DFT results

With PBEsol, we obtain for ordered CdS0.75Te0.25 [No. 6] a hole mass (harmonic mean over directions) of 0.206 m_e, a shear modulus (Hill average) of 15.76 GPa, a Young's modulus (Hill average) of 43.09 GPa, a Poisson's ratio (Hill average) of 0.368 and a longitudinal speed of sound in a polycrystal of 3.801 km/s.